formula & symmetry & case & functional & remark & result \\
\hline
InSbSe$_3$ & P3m1 & atomically thin sheet, 3 layers thick & DFT-LDA & doubtful & ionization potential (IP) 4.72 eV \\
NbIn & I4/mmm & neutral N interstitial, 24-atom cell & hybrid DFT (HSE06) & - & density of states within about 0.4 eV of the Fermi energy 0.406 states/eV per atom \\
Co$_2$NiAl$_3$(11$\bar{2}$0) surface & P3m1 & 4.0 Å thick film & PBEsol+DMFT & - & maximum PM-phase persistent d-shell moment 1.191 μB; maximum short-time (τ = 0) d-shell moment 1.694 μB; m*/m$_{band}$ 2.868 \\
Zr2TaFe & P4mm & (110) surface, 10.9 Å film & DFT (PBEsol) & - & total magnetic moment per atom 0.09 μ_B/atom \\
BaCu$_2$P$_2$ & P4/nmm & - & r²SCAN+SOC & - & density of states within about 0.4 eV of the Fermi energy 0.352 states/eV per atom \\
IrSi(100) surface & P2$_1$/c & 4.2 Å thick film & r²SCAN+rVV10 & - & density of states within about 0.2 eV of the Fermi energy 0.231 states/eV per atom \\
Rb$_3$OI & P6$_3$/mmc & neutral missing oxygen atom (VO), 30-site supercell & DFT-LDA & doubtful & total magnetic moment per cell 0.000 μB \\
InGa5Se2S4 & Cm & sheet, 2 layers & HSE06+D3 & - & calculated energy gap 2.54 eV \\